When CuScGe [#189] is calculated with r²SCAN, the shear modulus G is 76 GPa and the elastic modulus is 186 GPa.
We ran the study of doping limits (r2SCAN, against HSE06's band edges) on Pb3Pt2Sn5O20 [Cmmm] and found that its EC − EF at the n-type doping limit is -1.27 eV.